First-principles data

When As incorporated on the S sublattice (As_S) in ordered In₀.₅Ga₀.₅S₀.₂₅Se₀.₇₅ [P3m1, No. 156] (1 of 4 replaced) is calculated with DFT-LDA (remark: doubtful: it includes the strain energy of another functional's geometry), the substitution energy is 1.30 eV.